Calculated properties

ScAl<sub>2</sub>Si in I-4m2, tetragonal was studied in r2SCAN, where its resistivity from phonons at 300 K (in the basal plane) equals 13.85 μΩ cm, its resistivity from phonons at 300 K (along c) equals 14.09 μΩ cm, its electron-phonon coupling constant λ equals 0.339 and its electrons' mean free path at 300 K equals 10.62 nm. Cd<sub>2</sub>Pb<sub>2</sub>ZnSe<sub>5</sub> in R3m, rhombohedral was studied in r2SCAN, where its formation energy equals -0.62 eV per atom. Within r2SCAN+D3(BJ), Au<sub>2</sub>SnTe<sub>3</sub> in Cmc2<sub>1</sub>, orthorhombic (remark: doubtful: the cells may differ in a second way, such as a distortion that only some of them made, so their differences needn't come from the stated change; without LO-TO splitting) is found to have a highest zone-center phonon frequency of 184 cm⁻¹. Cu2Al in I4/mmm was studied in HSE06, where its lowest optical phonon at the zone centre (negative if imaginary) equals 185.8 cm⁻¹.